{"compound": "β-Si3N4(10-10) with 4.5 NH2 and 4.5 NH per nm²", "system": "recoil ejection of Si(NH2) from the surface, kick along the outward normal to the group Si(NH2) as a whole, which has 3 Si-N bonds to the surface and whose Si lies 2.23 Å below the highest atom, 1.32 nm² cell at 0 K", "method": "HSE06 on r2SCAN geometries", "remark": "not checked against measurements", "ΔE for removal of neutral Si(NH2) to infinity (all atoms frozen) [eV]": 12.78}